Simulation summary

With GGA-PBEsol, we obtain for a V_P⁰ center (site 1 of 5) in AlIn4P5 in Cm, #8 (vs. pure elements, 30 atoms/cell) a ΔE_f of 2.42 eV. With HSE06@PBE, we obtain for ZrHfO4 in Pc, #7 a calculated E_gap of 5.87 eV. Calculations on a C_N center (next to 3 Hf and 3 Nb) in Nb2TaHfN4 in P3m1, #156 (1 in every 16 substituted) with MACE-MPA-0 (machine-learned potential) yield a substitution energy E_sub of 1.67 eV. With SevenNet-l3i5 (machine-learned potential), we obtain for a neutral O vacancy (next to 1 Ge and 2 Sn) in SnGeO4 in I41md (36-atom cell, from the pure elements) a ΔE_f of 3.92 eV. Calculations on a (010)-oriented VHfSi4 surface in Amm2, #38 (7.1 Å thick film) with GGA-PBE yield an avg. NN distance r_NN of 2.481 Å, a geometric slab thickness excluding atomic radii of 6.033 Å and a minimum distance between any two atoms of 2.365 Å. Calculations on the (001) surface of NbIrSi in Pnma (7.3 Å film) with r2SCAN meta-GGA yield an electron work function of 4.47 eV. With GGA-PBE, we obtain for a Si_Ga center in AlGa2As3 in Imm2, #44 (1 in every 10 substituted) (remark: doubtful: it includes the strain energy of another functional's geometry) a substitution energy E_sub of 1.59 eV. Calculations on a two-dimensional crystal of HfSSe in P3m1, #156 (thickness 1 layer) with PBE+D3(BJ) yield an electron affinity χ of 5.00 eV. With SevenNet-0 (machine-learned potential), we obtain for SnSiGeO6 in P1 a shear modulus (VRH average) of 20.02 GPa, an E_VRH of 48.77 GPa, a highest Gamma-point phonon wavenumber of the calculated cell of 962.2 cm⁻¹, an alloy formation enthalpy from the C2 parent compounds SnSi2O6 and SnGe2O6 of 5.084 meV atom⁻¹, a Voigt-Reuss-Hill Poisson ratio ν_VRH of 0.218 and a v_L (polycrystal) of 3.816 km/s. Calculations on a (11-20)-oriented SnSi5 surface in P3m1, #156 (slab thickness 5.9 Å, H-passivated) with HSEsol yield a calculated E_gap of 2.07 eV. With GGA-PBE, we obtain for AlGaIn2N4 in Pm, #6 a cell parameter a of 5.468 Å, a lattice constant b of 3.350 Å and a c-axis lattice parameter of 5.865 Å. With SevenNet-0 (machine-learned potential), we obtain for a (110)-oriented Ni2LaSiGe surface in I4mm, #107 (6.2 Å thick film) a surface energy γ of 1.06 J m⁻². With GGA-PBE, we obtain for a (11-20)-oriented HgZnSeTe surface in R3m, #160 (4.4 Å thick film) an IP of 5.48 eV. With GGA-PBE, we obtain for a (11-20)-oriented Ga2NP surface in R3m, #160 (3.6 Å thick film) a calculated E_gap of 2.26 eV. Calculations on Al3InAs2Sb2 in Pm, #6 with DFT-LDA yield an atomic volume of 26.4 Å^3/atom. Calculations on a P_Te center (next to 3 W) in WNbTe4 in P-6m2, #187 (1 in every 16 substituted) with rev-vdW-DF2 yield a substitution energy E_sub of 0.32 eV.